Computed values

Formula	Symmetry	Method	Result
Al$_{4}$Au$_{3}$GaY$_{2}$	P-4m2	r2SCAN	L* 76; CIELAB a* 1; CIE 1976 b* coordinate 0.00; C* 1
C7H7NO2S	P21/c	r2SCAN+rVV10 shifted to the HSE06 gap	n(589 nm) at 54° from the a axis 1.70; n (λ = 589 nm, E at 22° to c) 2.21; real part of the refractive index for E ∥ b at 589 nm 2.84
IrRuTe$_{4}$	P2/m	r2SCAN	elastic stiffness C44 47.4 GPa; elastic stiffness C55 78.6 GPa; elastic stiffness C66 46.9 GPa; elastic stiffness C15 4.8 GPa; elastic stiffness C25 -0.3 GPa; elastic stiffness C35 -1.1 GPa
AlIr$_{2}$Y$_{2}$	C2/c	r2SCAN	shortest Ir–Al bond length 2.53 angstrom; shortest Y–Ir bond length 2.91 angstrom